Calculated properties

| compound | symmetry | functional | volume [Å³ per atom] |
|---|---|---|---|
| Rh<sub>2</sub>In<sub>2</sub>Sn | P-3m1 | PBEsol | 18.8 |